First-principles data

Task: estimate the r²SCAN result for Ca5Au6Si4 in Cm.
Answer: formation energy -0.75 eV per atom

Task: estimate the r²SCAN+rVV10 result for Y₆IrBi₂ in P6̄2m, #189.
Answer: theoretical band gap with spin-orbit coupling 0.00 eV

Q: What does r²SCAN+rVV10 give for Sn6Te5S in C2/m?
A: The formation energy is -0.29 eV per atom.

Task: estimate the r²SCAN result for Sr₂FeCrAsO₃ in P4/nmm, #129.
Answer: mean Bader basin volume (Sr) 16.5 Å³, mean Bader basin volume (Fe) 13.1 Å³, mean Bader basin volume (Cr) 8.5 Å³, mean Bader basin volume (As) 26.4 Å³ and mean Bader basin volume (O) 13.7 Å³

Q: What does r²SCAN give for CaY₃Fe in Pm3̄m, #221?
A: The interband ε2 (0.5 eV) is 45, the interband ε2 (0.75 eV) is 32, the interband ε2 (1 eV) is 24, the interband ε2 (1.25 eV) is 20, the interband ε2 (1.5 eV) is 26 and the interband ε2 (2 eV) is 17.

Q: What does r²SCAN give for UPdGe in Pnma, #62?
A: The field gradient Vzz (Pd) is 7.05 ×10²¹ V/m², the field gradient's asymmetry (Pd) is 0.42, the quadrupole coupling size (Pd) is 112 MHz, the highest NQR line (Pd) is 32.7 MHz, the field gradient Vzz (Ge) is 3.80 ×10²¹ V/m² and the field gradient's asymmetry (Ge) is 0.31.

Q: What does r²SCAN give for WCrRh₆ in P6̄m2, #187?
A: The nearest neighbours (Cr–Rh) is 2.66 Å, the nearest neighbours (Rh–Rh) is 2.67 Å and the nearest neighbours (W–Rh) is 2.67 Å.

Q: What does r²SCAN give for Ag₃Zn₇ in C2/m, #12?
A: The states at the Fermi level per eV per atom of its element (Ag 4d) is 0.034 and the states at the Fermi level per eV per atom of its element (Zn 3d) is 0.004.

Task: estimate the r²SCAN result for CsKAuH3 in P63/mmc.
Answer: electron density of states mass 1.4 m_e, effective density of conduction states at 300 K 4.3e+19 per cm³, distance to the next conduction band 0.18 eV, hole mass 2.8 m_e, hole density of states mass 3.5 m_e and effective density of valence states at 300 K 1.6e+20 per cm³

Task: estimate the r²SCAN+rVV10 result for C₁₂H₁₃N₅O₂S in P1̄, #2.
Answer: nearest neighbours (H–N) 1.02 Å, nearest neighbours (C–H) 1.08 Å, nearest neighbours (C–O) 1.22 Å, nearest neighbours (C–N) 1.32 Å, nearest neighbours (C–C) 1.39 Å and nearest neighbours (C–S) 1.67 Å

Q: What does HSE give for Rb₃Mg₂USe₆ in C2/m, #12?
A: The theoretical band gap is 2.27 eV.

Q: What does r²SCAN give for HfVMo in Imma, #74?
A: The nearest neighbours (Mo–Mo) is 2.60 Å, the nearest neighbours (V–Mo) is 2.62 Å and the nearest neighbours (Hf–Mo) is 3.06 Å.